Computed values

YAu3Ga2 (space group Pnma), (210) surface; r²SCAN; E<sub>surf</sub>: 0.95 J m-2
(01-11) HfNbInC surface (space group P-3m1); r²SCAN; E<sub>surf</sub>: 2.04 J m-2
LiAg4F5 (space group I4), (001) surface; r2SCAN+rVV10; E<sub>surf</sub>: 0.55 J m-2
(10-11) Pd<sub>3</sub>S<sub>8</sub> surface (space group R-3); r²SCAN; E<sub>surf</sub>: 0.31 J m-2